First-principles data

ZnO (P63mc) with Tl on 1.39% of the Zn sites (5.9×10²⁰ cm⁻³), periodic array of neutral dopants, at the undoped r2SCAN lattice, site symmetry 3m by r²SCAN (remark: not checked against measurements) -> mean radius R1 of the first coordination shell of Tl 2.237 angstrom, smallest interatomic separation between Tl and its nearest neighbors (NN) 2.231 angstrom, d_max(Tl–NN) 2.254 angstrom, Tl off-centering distance 0.03 angstrom, total magnetic moment per dopant 0.77 μ_B, ⟨dNN⟩ of the replaced atom in the pure host 1.973 angstrom